Calculated properties

RbHI2 [I4/mcm]; HSE06 hybrid DFT; calculated bandgap: 4.72 eV